DFT results

Q: What does DFT-LDA give for NiIrBa2O6 (Fm-3m)?
A: The D(E) averaged from about 0.2 eV below to about 0.2 eV above EF is 1.327 states/eV per atom, the largest local magnetic moment (spin contribution) is 0.000 μ_B and the spin polarisation near the Fermi level is 27.51 %.

Task: estimate the r²SCAN result for Hf4AsGeN2 (P-6m2).
Answer: D(E) averaged from about 0.2 eV below to about 0.2 eV above EF 0.269 states/eV per atom

Task: estimate the PBEsol+SOC result for In2FeSi (P63/mmc).
Answer: D(E) averaged from about 0.2 eV below to about 0.2 eV above EF 0.564 states/eV per atom, largest local magnetic moment (spin contribution) 0.980 μ_B and maximum on-site orbital magnetic moment (absolute value) 0.018 μ_B

Task: estimate the GGA-PBEsol result for Ni2FeMgC (P4/mmm) (-1% uniaxial strain along [100]).
Answer: D(E) averaged from about 0.2 eV below to about 0.2 eV above EF 0.492 states/eV per atom, spin polarisation near the Fermi level -14.21 %, largest local magnetic moment (spin contribution) 0.342 μ_B, strain energy per atom 1.129 meV/atom and uniaxial tensile stress (negative in compression) -3.519 GPa

Task: estimate the WC result for Cu3Au-type Ir3Ta.
Answer: D(E) averaged from about 0.2 eV below to about 0.2 eV above EF 0.372 states/eV per atom and mean carrier speed at the Fermi energy 6.069 10⁵ m/s

Task: estimate the HSE result for Cu2GeTe3 (Imm2).
Answer: D(E) averaged from about 0.2 eV below to about 0.2 eV above EF 0.064 states/eV per atom

Q: What does HSE give for Sn4AgCo2 (R-3m)?
A: The D(E) averaged from about 0.2 eV below to about 0.2 eV above EF is 0.390 states/eV per atom.

Task: estimate the GGA-PBEsol result for GaSc3O (Pm-3m).
Answer: D(E) averaged from about 0.2 eV below to about 0.2 eV above EF 0.579 states/eV per atom, modulus of rigidity (Hill average) 74.72 GPa, E_VRH 184.1 GPa, elastic constant C11 225.3 GPa, elastic constant C12 59.14 GPa and elastic constant C44 69.61 GPa

Task: estimate the DFT-LDA result for AgCu2Al4 (Cmmm).
Answer: D(E) averaged from about 0.2 eV below to about 0.2 eV above EF 0.292 states/eV per atom

Q: What does BLYP give for ordered Hf0.5Zr0.5Rh3 (P4/mmm)?
A: The D(E) averaged from about 0.2 eV below to about 0.2 eV above EF is 0.951 states/eV per atom.

Task: estimate the r²SCAN+SOC result for Ba4SiP (P4/mmm).
Answer: D(E) averaged from about 0.2 eV below to about 0.2 eV above EF 0.636 states/eV per atom

Q: What does PBEsol+SOC give for AlMg3N3 (P4/mmm)?
A: The D(E) averaged from about 0.2 eV below to about 0.2 eV above EF is 0.382 states/eV per atom.

Q: What does rMS-RPBEl give for In6Hf (Fm-3m)?
A: The D(E) averaged from about 0.2 eV below to about 0.2 eV above EF is 0.445 states/eV per atom.

Task: estimate the PBEsol+D3(BJ) result for eta-Sn4Au (Ccce) (+1.6% uniaxial strain along [001]).
Answer: D(E) averaged from about 0.2 eV below to about 0.2 eV above EF 0.429 states/eV per atom, strain energy per atom 1.389 meV/atom and uniaxial tensile stress (negative in compression) 1.183 GPa

Q: What does vdW-DF3-opt2 give for InPtMg2Sr (I4mm)?
A: The D(E) averaged from about 0.2 eV below to about 0.2 eV above EF is 0.538 states/eV per atom.

Q: What does HSE give for WRh2Cu (Pmmm)?
A: The D(E) averaged from about 0.2 eV below to about 0.2 eV above EF is 0.390 states/eV per atom, the mean carrier speed at the Fermi energy is 7.583 10⁵ m/s, the modulus of rigidity (Hill average) is 123.4 GPa, the E_VRH is 320.8 GPa, the Hill-averaged Poisson ratio is 0.299 and the polycrystalline longitudinal sound velocity is 5.585 km s⁻¹.

Q: What does r²SCAN give for Zn2AuLaSi (Imm2) (on the lattice of LaAuZn2Ge)?
A: The D(E) averaged from about 0.2 eV below to about 0.2 eV above EF is 0.341 states/eV per atom, the intraband plasma frequency ωp (isotropic average) is 4.818 eV and the product of resistivity and electron mean free path, averaged over directions is 15.98 10⁻¹⁶ Ω m².

Task: estimate the HSE result for AgPd3Hf2 (P4mm) (+1% uniaxial strain along [001], other dimensions held).
Answer: D(E) averaged from about 0.2 eV below to about 0.2 eV above EF 0.279 states/eV per atom, strain energy per atom 1.375 meV/atom and uniaxial tensile stress (negative in compression) 2.407 GPa

Task: estimate the optB86b-vdW result for Ta2Si (I4/mcm) (+1.2% biaxial strain in the (110) plane).
Answer: D(E) averaged from about 0.2 eV below to about 0.2 eV above EF 0.564 states/eV per atom

Task: estimate the HSE result for ZnAuNiSr (R3m).
Answer: D(E) averaged from about 0.2 eV below to about 0.2 eV above EF 0.365 states/eV per atom and mean carrier speed at the Fermi energy 6.925 10⁵ m/s

Q: What does GGA-PBEsol give for TaMn4Ru (F-43m) (-2% biaxial strain in the (111) plane)?
A: The D(E) averaged from about 0.2 eV below to about 0.2 eV above EF is 0.931 states/eV per atom, the strain energy per atom is 16.64 meV/atom and the half-trace of the in-plane stress tensor (compression negative) is -11.37 GPa.

Q: What does HSE give for TaW5 (Cmmm)?
A: The D(E) averaged from about 0.2 eV below to about 0.2 eV above EF is 0.243 states/eV per atom.

Q: What does DFT-LDA give for ZnSc2La (P4mm)?
A: The D(E) averaged from about 0.2 eV below to about 0.2 eV above EF is 1.400 states/eV per atom and the mean carrier speed at the Fermi energy is 2.093 10⁵ m/s.

Task: estimate the GGA-PBEsol result for AuScLa2 (P4mm).
Answer: D(E) averaged from about 0.2 eV below to about 0.2 eV above EF 1.358 states/eV per atom, mean carrier speed at the Fermi energy 2.769 10⁵ m/s, intraband plasma frequency ωp (isotropic average) 4.057 eV, in-plane Drude plasma frequency 4.305 eV, c-axis Drude plasma frequency 3.510 eV and product of resistivity and electron mean free path, averaged over directions 10.83 10⁻¹⁶ Ω m²

Q: What does HSE give for Zn6MoZr (P4/mmm)?
A: The D(E) averaged from about 0.2 eV below to about 0.2 eV above EF is 0.478 states/eV per atom.

Q: What does SOGGA give for NbIrCo4 (F-43m)?
A: The D(E) averaged from about 0.2 eV below to about 0.2 eV above EF is 1.599 states/eV per atom, the spin polarisation near the Fermi level is -56.82 % and the largest local magnetic moment (spin contribution) is 1.321 μ_B.

Q: What does BLYP give for Mn3CrMo2 (R-3m) (-0.5% biaxial strain in the (0001) plane)?
A: The D(E) averaged from about 0.2 eV below to about 0.2 eV above EF is 1.579 states/eV per atom, the strain energy per atom is 0.827 meV/atom and the half-trace of the in-plane stress tensor (compression negative) is -1.803 GPa.

Task: estimate the DFT-LDA result for WC-type ZrS (P-6m2).
Answer: D(E) averaged from about 0.2 eV below to about 0.2 eV above EF 0.135 states/eV per atom

Q: What does HSE12 give for CuY2Te (R3m)?
A: The D(E) averaged from about 0.2 eV below to about 0.2 eV above EF is 0.590 states/eV per atom and the mean carrier speed at the Fermi energy is 3.606 10⁵ m/s.

Task: estimate the optB88-vdW result for MgZr2Rh (P4mm).
Answer: D(E) averaged from about 0.2 eV below to about 0.2 eV above EF 0.516 states/eV per atom and mean carrier speed at the Fermi energy 3.960 10⁵ m/s

Q: What does r²SCAN give for Zr3ScAu4 (I4mm)?
A: The D(E) averaged from about 0.2 eV below to about 0.2 eV above EF is 0.574 states/eV per atom.

Task: estimate the r²SCAN result for PtCuTi (P63/mmc) (on the lattice of TiIrPt).
Answer: D(E) averaged from about 0.2 eV below to about 0.2 eV above EF 0.750 states/eV per atom, intraband plasma frequency ωp (isotropic average) 4.915 eV, in-plane Drude plasma frequency 3.954 eV, c-axis Drude plasma frequency 6.419 eV, product of resistivity and electron mean free path, averaged over directions 9.233 10⁻¹⁶ Ω m² and ρ0λ within the basal plane 13.40 10⁻¹⁶ Ω m²